BiScS2 (P1); r²SCAN+rVV10 and r²SCAN (remark: signs depend on the cell's orientation); piezoelectric stress coefficient (e31): 0.49 C/m²; piezoelectric stress coefficient (e32): 0.33 C/m²; piezoelectric stress coefficient (e33): 1.68 C/m²; piezoelectric stress coefficient (e34): 0.01 C/m²; piezoelectric stress coefficient (e35): -0.07 C/m²; piezoelectric stress coefficient (e36): -0.01 C/m²